| formula | space group | system | theory | remark | result | measured |
|---|---|---|---|---|---|---|
| CuPt-ordered GaAlAs2 | R3m | +2% biaxial strain in the (0001) plane | PBE | - | volume 24.4 Å3/atom | - |
| ordered Ge₁.₅Si₁.₅N₄ | Pm | - | PBEsol | - | directional harmonic mean hole mass ⟨1/m_h*⟩⁻¹ 1.156 m₀ | - |
| ZrMo₅N₆ | C2/m | biaxial ε_∥ = -0.8%, (001) plane | r2SCAN | - | a 14.87 angstrom; cell length b 2.880 angstrom; lattice constant c 5.749 angstrom; mass per unit volume 8.838 g/cm3; mean distance to the closest neighbouring atom 2.159 angstrom; shortest center-to-vertex distance in the N coordination polyhedron 2.143 angstrom | - |
| Ni₃Ag₃Sn₂ | Amm2 | biaxial ε_∥ = -2%, (001) plane | AM05 | - | calculated band-gap energy 0.00 eV | - |
| rock-salt HfC | Fm-3m | - | r2SCAN | - | volume 12.4 Å3/atom | - |
| ThTiB₄ | Cmmm | lattice parameters set to ThVB₄ values | PET-MAD-S 1.6 (machine-learned potential) | without LO-TO splitting | maximum zone-center phonon frequency (no LO-TO splitting) 893 cm⁻¹ | - |
| W₃MoS₄Te₄ | Pm | uniaxial strain ε = +1% along [010] | LDA | - | density of electronic states g(E) within roughly 0.4 eV on either side of the Fermi level 0.322 states/eV per atom; strain energy 1.087 meV per atom; applied uniaxial stress (σ > 0 for tension) 1.497 GPa | - |
| InGaPAs | R3m | uniaxial strain ε = +1.5% along [0001] | r2SCAN | - | volume 24.5 Å3/atom | - |
| ordered Sn₀.₂₅Si₀.₂₅Ge₀.₅ | R3m | uniaxial strain ε = +1.2% along [0001] | PBEsol | - | calculated band-gap energy 0.00 eV | - |
| CoNiGeSi | P4mm | biaxially strained by +3% in the (100) plane, cell otherwise fixed | PBEsol | - | density of electronic states g(E) within roughly 0.2 eV on either side of the Fermi level 0.544 states/eV per atom; average Fermi velocity 3.154 10⁵ m/s; strain energy 25.13 meV per atom; average of the two in-plane principal stresses (tension taken as positive) 10.65 GPa | - |
| wurtzite silicon carbide | - | - | HSE06 | - | calculated band-gap energy 3.29 eV | band gap 3.3 eV (2H) |
| rutile TiO2 | P42/mnm | -2.4% uniaxial strain along [001], other dimensions held | r²SCANh | - | calculated band-gap energy 3.08 eV | unstrained TiO2 (rutile, P42/mnm): band gap 3.05 eV (crystalline) |
| SnGeS3Se | Ima2 | on the lattice of SnPtS3Se | r2SCAN | - | calculated E_g (direct) 0.656 eV | - |
| Ti₂MoN₃ | I4/mmm | at 16 GPa | PBEsol | - | calculated band-gap energy 0.00 eV | - |
| Pb₂SnZrO₆ | P4/mmm | - | PBEsol | - | electron effective mass 0.28 m₀ | - |
| Hf₃Ta₃Al₂C₄ | P3m1 | - | r2SCAN | - | mass per unit volume 11.51 g/cm3; mean distance to the closest neighbouring atom 2.335 angstrom; a 3.201 angstrom; lattice constant c 19.19 angstrom; average of the 3 shortest interatomic distances from the Hf site 2.223 angstrom | - |